Calculated properties

compound; system; theory; remark; effective correlation energy U [eV]
O-site N dopant in amorphous InGaZnO (In/Ga/Zn = 4/1/1); at an O site originally bonded to Ga at 1.98 Å, In at 2.11 Å, In at 2.23 Å, In at 2.43 Å; DFT (r2SCAN); "a learned potential made the glass; not checked against measurements, and a related check on crystals missed; a single hole may be bound too weakly; one site in one model"; 0.03